DFT results

With r2SCAN meta-GGA, we obtain for orthorhombic Au₄BaSi₂ [Cmmm, #65] a states at the Fermi level per eV per atom of its element (Ba 5d) of 0.55, a states at the Fermi level per eV per atom of its element (Au 5d) of 0.087 and a states at the Fermi level per eV per atom of its element (Si 3p) of 0.40.